DFT results

stillwellite-type PrGeBO5 (space group P3_1, No. 144) | DFT (r2SCAN) | electronic contribution to the dielectric constant: 3.43 | phonon contribution to the static permittivity: 7.01 | optical index n: 1.85 | linear birefringence: 0.049 | reflectivity below the band gap: 0.089 | αe: 10.2 Å³ per formula unit